Simulation summary

compound, case, theory, Bader charge of Hf (ground state) [e], change in the Bader charge of Hf (from the perfect crystal) [e]
m-hafnium oxide, "hydrogen–scandium complex (H_i–Sc_Hf), charge 0, atom: Hf with 7 O at 2.04 to 2.24 Å, 2.7 Å from the defect", r2SCAN, 2.65, 0.00